Simulation summary

A random alloy of Si0.745Ge0.255 (Fd-3m) was studied in r2SCAN meta-GGA, where its average NN distance d(Si–Si) equals 2.36 Å, its mean first-shell distance R for Si–Ge pairs equals 2.40 Å and its average NN distance d(Ge–Ge) equals 2.44 Å.
Within r2SCAN meta-GGA, BiCu2O4(211) surface (I41/a) (terminated by O over Cu, from the bulk band edges) is found to have a conduction band minimum below the vacuum level of 5.5 eV.
A P-on-Si substitution complexed with a Si monovacancy in zircon-type hafnium orthosilicate was studied in PBE0 (remark: P_Si–v_Si(-3) may not be converged; P_Si–v_Si(-5) has rearranged away from the named sites; P_Si–v_Si(-5) may not be converged; P_Si–v_Si can rearrange into a lower defect), where its (-3/-5) transition level above the valence band equals 6.94 eV.
Within r²SCAN with HSE06 band edges, Sn on Ga's site in Ga2SiSe (I-42d) is found to have an unpaired electron count at charge +1 of 0.00, an unpaired electron count at charge 0 of 1 and an unpaired electron count at charge -1 of 0.00.
H at an interstitial site in BaAgScS3 (Pnma) was studied in HSE06 hybrid DFT, where its (+1/-1) transition level above the valence band equals 1.48 eV and its (+1/-1) transition level below the conduction band equals 0.41 eV.
A N monovacancy in MgZrN2 (R-3m) was studied in r²SCAN with HSE06 band edges (remark: further charges may be stable), where its unpaired electron count at charge +3 equals 0.00, its unpaired electron count at charge +2 equals 1 and its unpaired electron count at charge +1 equals 0.00.
C2H5Li2NO6S (Pna21) was studied in r²SCAN+rVV10, where its monolayer electron affinity χ equals 0.26 eV, its vertical distance between the top and bottom atoms of a layer equals 8.60 Å, its repeat distance per layer in the bulk equals 8.12 Å and its shortest distance between atoms in adjacent layers equals 1.83 Å.
Within DD-RSH-CAM, a Sb monovacancy in chalcopyrite CdSiSb2 (remark: further charges may be stable) is found to have a (0/-1) acceptor level above the valence band of 0.01 eV and a (0/-1) acceptor level below the conduction band of 0.93 eV.